Computed values

Crystal & Case & Functional & Remark & Smallest bond length d(Ti–O) [Å] & Longest Ti–O bond length [Å] & Ti–Cl(ads) bond length [Å] \\
\hline
TiO₂(001) (anatase, hydroxylated, terminal OH at 4.7 nm⁻²) & surface Ti atom (bonded to 5 O, and to Cl of the adsorbate; 1.6 Å below the adsorbate-free surface's top heavy atom) beside intact adsorbed MoO2Cl2, surface coverage 0.78 nm⁻² & r2SCAN+rVV10 & the real surface's full reconstruction is left out & 1.76 & 2.07 & 2.54 \\